Mn$_2$ScCaGe$_2$ (P-3m1, trigonal) by AM05 → density of states within about 0.2 eV of the Fermi level 0.780 states/eV per atom, spin polarisation near the Fermi level -56.35 %, largest spin moment on one atom 3.221 μB
In2Pd6B (Fm-3m) by LDA → density of states within about 0.2 eV of the Fermi level 0.388 states/eV per atom
Nb2Rh2In (I4/mmm) by r2SCAN → density of states within about 0.2 eV of the Fermi level 0.936 states/eV per atom
Ti2Pd3NiGe3 (Amm2), +3% biaxial strain in the (001) plane by rev-vdW-DF2 → density of states within about 0.2 eV of the Fermi level 1.011 states/eV per atom
Y2AgCd (P4/mmm) by mBEEF → density of states within about 0.2 eV of the Fermi level 0.661 states/eV per atom, mean Fermi velocity 4.276 10⁵ m/s
PtAg3 (Pm-3m), +2.4% shear strain between [001] and [110] by r2SCAN → density of states within about 0.2 eV of the Fermi level 0.250 states/eV per atom, mean Fermi velocity 9.608 10⁵ m/s, energy relative to the unstrained cell 1.469 meV/atom, shear stress 1.298 GPa
Zr$_6$Ge$_2$N (P-31m, trigonal), -1% isotropic strain within the (11-20) plane by HSE06 → density of states within about 0.2 eV of the Fermi level 0.504 states/eV per atom, energy relative to the unstrained cell 0.458 meV/atom, mean in-plane stress, positive in tension -1.005 GPa
Y2Cu2In (P4/mbm), +2.4% uniaxial strain along [110], other dimensions held by r2SCAN → density of states within about 0.2 eV of the Fermi level 0.748 states/eV per atom, energy relative to the unstrained cell 4.291 meV/atom, uniaxial stress, positive in tension 2.664 GPa
GaCo$_3$ (I4/mmm, tetragonal), same cell size and shape as Rh$_3$Ga by LDA → density of states within about 0.2 eV of the Fermi level 1.866 states/eV per atom, mean Fermi velocity 1.690 10⁵ m/s, spin polarisation near the Fermi level -79.47 %, largest spin moment on one atom 1.605 μB
Ni$_5$PtFeMn (Amm2, orthorhombic) by r2SCAN+rVV10 → density of states within about 0.2 eV of the Fermi level 0.432 states/eV per atom, spin polarisation near the Fermi level -35.40 %, largest spin moment on one atom 3.710 μB
InPtSi (P4/nmm, tetragonal), under uniaxial strain of -0.75% in the [110] direction by r2SCAN → density of states within about 0.2 eV of the Fermi level 0.292 states/eV per atom, energy relative to the unstrained cell 0.257 meV/atom, uniaxial stress, positive in tension -0.675 GPa
Ir$_6$CoRu (P4/mmm, tetragonal) by vdW-DF3-opt2 → density of states within about 0.2 eV of the Fermi level 1.136 states/eV per atom
Au$_5$Rh$_3$ (I-4m2, tetragonal) by PBEsol → density of states within about 0.2 eV of the Fermi level 1.228 states/eV per atom
Zn$_5$AgIr$_2$ (I4/mmm, tetragonal), under uniaxial strain of -1% in the [100] direction by LDA → density of states within about 0.2 eV of the Fermi level 0.373 states/eV per atom
InNiY (P-62m, hexagonal) by LAK → density of states within about 0.2 eV of the Fermi level 0.737 states/eV per atom
Co$_7$Fe (Fm-3m, cubic) by LAK → density of states within about 0.2 eV of the Fermi level 0.582 states/eV per atom, spin polarisation near the Fermi level -57.68 %, largest spin moment on one atom 2.949 μB
Mg$_2$SiGe$_2$ (R3m, rhombohedral) by PBEsol → density of states within about 0.2 eV of the Fermi level 0.353 states/eV per atom
GaMnSbS (R3m, rhombohedral) by WC (remark: not the ground state) → density of states within about 0.2 eV of the Fermi level 0.105 states/eV per atom, spin polarisation near the Fermi level -59.76 %, largest spin moment on one atom 4.537 μB
Rh$_3$Zr$_2$Y$_2$ (R-3m, rhombohedral), +0.5% isotropic strain within the (0001) plane by r2SCAN → density of states within about 0.2 eV of the Fermi level 0.532 states/eV per atom, energy relative to the unstrained cell 0.357 meV/atom, mean in-plane stress, positive in tension 0.668 GPa
Al$_2$Cu$_3$CoHf$_2$ (P3m1, trigonal), under uniaxial strain of +1.6% in the [11-20] direction by PBEsol → density of states within about 0.2 eV of the Fermi level 0.534 states/eV per atom, energy relative to the unstrained cell 2.369 meV/atom, uniaxial stress, positive in tension 3.250 GPa
ReCo2Si (Fm-3m) by HSE06 → density of states within about 0.2 eV of the Fermi level 0.230 states/eV per atom, spin polarisation near the Fermi level 80.08 %, largest spin moment on one atom 1.765 μB
VHfCSi (R3m, rhombohedral) by PBEsol → density of states within about 0.2 eV of the Fermi level 0.702 states/eV per atom, mean Fermi velocity 2.830 10⁵ m/s, spin polarisation near the Fermi level -0.45 %, largest spin moment on one atom 0.327 μB
PtAg$_2$Sr (Cmcm, orthorhombic), same cell size and shape as SrMg$_2$Pt by r2SCAN+SOC → density of states within about 0.2 eV of the Fermi level 0.332 states/eV per atom
1T-VTe$_2$ (P-3m1, trigonal), -1.5% isotropic strain within the (0001) plane by LDA+SOC → density of states within about 0.2 eV of the Fermi level 0.899 states/eV per atom, largest spin moment on one atom 0.346 μB, largest orbital moment on one atom, in size 0.000 μB